Compound & System & Theory & Remark & Mg···O separation of the attacked centre and the leaving atom [Å] & Mg–O_mol distance at the attacked Mg [Å] & Distance d(O–H) between the molecule's O and the H being transferred [Å] & O···H distance (leaving atom to transferred atom) [Å] \\
\hline
a-MgAl2O4 & reaction Mg-O + H2O → Mg-OH + H-O of one molecule with one Mg-O bond, at one 2.27 Å bond picked for a low transition state, with the attacked Mg bonded to 5 O, and the leaving O to 2 Al and 2 Mg at angles of 86°, 89° and 127° to the bond, with the molecule beside it, before it reacts & r²SCAN+rVV10 & a learned potential made the glass; other bonds change too & 3.13 & 2.04 & 1.06 & 1.49 \\